Calculated properties

compound; space group; functional; result
In2RhLa8; C2/m, no. 12; DFT-r2SCAN; "plasma frequency 2.29 eV; rms Fermi velocity ⟨v_F²⟩^(1/2) 2.54 ×10⁵ m/s; resistivity–mean free path product (ρλ) 25.5 ×10⁻¹⁶ Ω m²; smallest intraband plasma frequency 1.81 eV; maximum plasma energy ħω_p 2.76 eV; resistivity scaling figure of merit ρλ for the best axis 18.5 ×10⁻¹⁶ Ω m²"
Ti2CrAg2S6; C2/m, no. 12; DFT-r2SCAN; "electron mass parallel to the a-axis 0.74 m0; effective mass of electrons along the ab-plane normal 1.7 m0; electron mass parallel to the b-axis 2.7 m0"